First-principles data

With PBEsol, we obtain for hafnium titanium oxide (HfTi₂O) (Cmmm, No. 65) a phonon-limited resistivity along the most conductive direction at 300 K of 16.36 μΩ·cm, a resistivity anisotropy ρ_max/ρ_min of 2.02, a phonon-limited electrical resistivity at 77 K from the Ziman formula of 2.41 μΩ·cm, a phonon-limited TCR at 300 K of 0.400 % per K, an electron momentum relaxation time at 300 K (Drude model) of 15.9 fs and a ħω_p (PBEsol) of 3.66 eV.
Calculations on ordered Mg₀.₈Zn₀.₂O (C2/m, No. 12) with r2SCAN+rVV10 yield a shear modulus G of 122 GPa and a Young's modulus of 298 GPa.
Calculations on lithium scandium telluride (Li₃Sc₅Te₈) (R-3m, No. 166) with r2SCAN+rVV10 yield a total magnetic moment per atom of 0.00 μB/atom.
Calculations on Y₆TeO₁₂ (R-3, No. 148) with DD-r2SCANH with spin-orbit coupling yield a lowest direct band-to-band transition energy minus band gap in DD-r2SCANH of 0.15 eV.
With r2SCAN, we obtain for cobalt sulfarsenide (Pmn2₁, No. 31) a ρ_calc of 6.25 g/cm³, an energy above the convex hull of competing phases of -65 meV atom⁻¹ and a cohesive energy per atom of 4.00 eV atom⁻¹. In experiments on CoAsS (cobaltite, Pca21), the density is 6.33 g/cm³ (from specific gravity).
With Boltzmann equation in the hybrid HSE06, with Cu's mass set to 24, we obtain for copper chromite (I4₁/amd, No. 141) (temperature: 300, grain: 20, mass of: Cu, mass: 24.0) (remark: without scattering by spins) an average lattice thermal conductivity at 300 K from the Boltzmann transport equation (HSE06, mass of one element changed) of 9.62 W/mK, a lattice thermal conductivity along the most conductive direction at 300 K from the Boltzmann transport equation (HSE06, atomic mass of one element changed) of 10.60 W/mK, a HSE06 Boltzmann-transport lattice thermal conductivity κ_l along the poorest-conducting direction at 300 K after mass substitution on one element of 7.66 W/mK, a lattice thermal conductivity anisotropy ratio κ_max/κ_min at 300 K (BTE, HSE06, one element's mass changed) of 1.38, an average isotopically pure lattice thermal conductivity at 300 K (BTE, HSE06, atomic mass of one element changed) of 9.65 W/mK and an a-axis lattice thermal conductivity at 300 K (BTE, HSE06, atomic mass of one element modified) of 10.60 W/mK.
Calculations on YTa3O9 (P21/m) (temperature: 300, mass of: Y, mass: 175.0) with Boltzmann equation in r2SCAN, with Y's mass set to 175 yield a Tr(κ_ph)/3 at T = 300 K from the phonon Boltzmann equation at the r2SCAN level, with one atomic species assigned a different mass of 5.86 W/mK, a phonon thermal conductivity κ_ph in the highest-κ direction at 300 K, from the Boltzmann equation with r2SCAN and a modified mass for one element of 7.96 W/mK, a r2SCAN BTE phonon thermal conductivity κ_ph in the direction of poorest heat conduction at 300 K, with one element assigned a different mass of 4.68 W/mK, a ratio of maximum to minimum directional lattice thermal conductivity at 300 K from the Boltzmann transport equation with r2SCAN and an altered atomic mass for one element of 1.70, a direction-averaged κ_L at 300 K without isotope scattering (r2SCAN phonon BTE, modified atomic mass for one element) of 5.87 W/mK and a mean phonon Γ/ω at 300 K (r2SCAN BTE, atomic mass of one species altered) of 2.15 %.
Calculations on gallium(II) sulfide (R3m, No. 160) with HSE06+D3 yield a total magnetic moment per atom of 0.00 μB/atom.
With r2SCAN+rVV10, we obtain for ordered CsTe₀.₅Se₁.₅ (P2₁/c, No. 14) a ρ_calc of 4.31 g/cm³, an energy above the convex hull of competing phases of 28 meV atom⁻¹ and a cohesive energy per atom of 2.89 eV atom⁻¹.
With r2SCAN+rVV10, we obtain for K₃AsSe₃(110) (P2₁3, No. 198) a surface energy of 0.32 J m-2.
Calculations on Mg₂GaPN₄ (Pmn2₁, No. 31) with r2SCAN yield an aa component of the lattice thermal conductivity tensor at 300 K (BTE with r2SCAN force constants) of 46.81 W/mK, a lattice thermal cond. κ_latt ∥ b (T = 300 K, r2SCAN, Boltzmann eq.) of 33.05 W/mK, a lattice thermal conductivity κ_L in the c direction at 300 K from the phonon BTE with the r2SCAN functional of 50.52 W/mK, a Λ_50 at 300 K (phonon BTE, r2SCAN) of 218.8 nm, an average LTC at 300 K excluding isotope scattering, from r2SCAN Boltzmann transport calculations of 44.88 W/mK and a fractional four-phonon contribution to the inverse lifetime of heat-carrying phonons at 300 K from Boltzmann transport theory at the r2SCAN level of 1.9 %.
Calculations on Ag₂SiS₃ (Cc, No. 9) with r2SCAN+rVV10 yield a formation energy of -0.46 eV atom⁻¹.
Calculations on scandium indium oxide (Sc₂InO) (P6₃/mmc, No. 194) (temperature: 300) with Boltzmann equation in r2SCAN yield a mean relative phonon linewidth at 300 K (BTE, r2SCAN) of 0.74 % and a relative coherence contribution to the lattice thermal conductivity at 300 K (BTE, r2SCAN) of 0.60 %.
Calculations on Ag₂CdSiTe₃S (P1, No. 1) with HSE06+D3 yield a total magnetic moment per atom of 0.00 μB/atom.
With r2SCAN+rVV10, we obtain for rock salt lithium bromide (Fm-3m, No. 225) a shear modulus G of 20 GPa and a Young's modulus of 49 GPa. In the lab, it shows a shear modulus of 15.06 GPa (rock salt, 295 K, Hill average of single-crystal elastic constants, ultrasonic pulse) and a Young's modulus of 37.67 GPa (NaCl structure, polycrystal, 298 K, Voigt-Reuss-Hill average of single-crystal constants, from single-crystal elastic constants).
Calculations on potassium lead titanium oxide (K₂Pb₂Ti₂O₇) (P-3, No. 147) with G0W0 with spin-orbit coupling yield a calculated VBM–CBM gap of 4.75 eV.
With AMSET without the carriers' screening of phonons (r2SCAN's bands fitted to HSE06's, with spin-orbit coupling), we obtain for copper beryllium gallium telluride (CuBe₂GaTe₄) (I-4, No. 82) (temperature: 600, bands: hse06, carriers: holes, doping: 19) an AMSET-calculated hole mobility μ_h at 600 K of 95 cm²/(V s), a hole mobility μ_h at 600 K along the second-highest-mobility axis (AMSET) of 93 cm²/(V s), a relative contribution of polar optical phonons to hole scattering in the pure crystal at 600 K of 93 %, a polar optical phonon scattering rate of holes in the pure crystal at 600 K of 38.6 per ps, a hole drift mobility μ computed using AMSET at a carrier density of 10¹⁹ cm⁻³ and 600 K of 67 cm²/(V s) and an electrical conductivity σ computed with AMSET for 10¹⁹ cm⁻³ hole doping at 600 K of 107 S/cm.
With r2SCAN+rVV10, we obtain for tetragonal thallium monoselenide(110) (I4/mcm, No. 140) (remark: may be polar) a surface energy of 0.60 J m-2.
With r2SCAN, we obtain for ordered Cd₀.₂Zn₀.₈Se₀.₈S₀.₂ (I-4, No. 82) a shear modulus G of 27 GPa and a Young's modulus of 71 GPa.
With Boltzmann equation in the hybrid HSE06, we obtain for SrGaSbO₅ (C2/c, No. 15) a coherence (tunnelling) conductivity normalised to total κ_L at 300 K (HSE06 + BTE) of 6.77 %, a κ_ph anisotropy ratio (max/min, 300 K, HSE06-BTE) of 1.70, a κ_L along the lowest-κ_L direction (HSE06, 300 K) of 4.71 W/mK, an avg. phonon linewidth/frequency (300 K, BTE, HSE06) of 1.91 % and an average lattice thermal conductivity at 300 K from the Boltzmann transport equation (HSE06) of 5.83 W/mK.
With Boltzmann equation in r2SCAN, we obtain for calcium orthostannate (Pbam, No. 55) a relative coherence contribution to the lattice thermal conductivity at 300 K (BTE, r2SCAN) of 3.08 %, a max/min LTC anisotropy at 300 K (DFT-r2SCAN + BTE) of 1.94, a κ_lat along the lowest-conductivity axis (T = 300 K, BTE, r²SCAN) of 8.71 W/mK, a mean relative phonon linewidth at 300 K (BTE, r2SCAN) of 1.42 % and a κ_l,avg at T = 300 K (r²SCAN) of 11.48 W/mK.
With PBEsol, we obtain for ScZr4N5 (I4/m) a phonon-limited resistivity along the most conductive direction at 300 K of 10.75 μΩ·cm, a resistivity anisotropy ρ_max/ρ_min of 1.23, a phonon-limited electrical resistivity at 77 K from the Ziman formula of 0.84 μΩ·cm, a phonon-limited TCR at 300 K of 0.456 % per K, an electron momentum relaxation time at 300 K (Drude model) of 7.4 fs and a ħω_p (PBEsol) of 7.35 eV.
Calculations on BaZn(CO₃)F₂ (P6₃/m, No. 176) with HSE06 yield a calculated E_g^dir of 7.21 eV.
With r2SCANh, we obtain for calcium niobium oxide (CaNb₆O₁₆) (Amm2, No. 38) a calculated E_g^dir of 3.76 eV, a bandgap calculated with spin–orbit coupling (SOC) of 3.13 eV, a ρ_calc of 4.90 g/cm³ and an energy above the convex hull of competing phases of 23 meV atom⁻¹.